Simulation summary

Compound & Space group & Functional & Elastic constant C44 [GPa] & Poisson's ratio (Hill average) & Longitudinal speed of sound in a polycrystal [km/s] & Transverse speed of sound in a polycrystal [km/s] & Elastic Debye temperature [K] \\
\hline
hexagonal Ti$_2$Sn & #194 & PET-OMAD-S (machine-learned potential) & 45.50 & 0.296 & 5.253 & 2.828 & 360.8 \\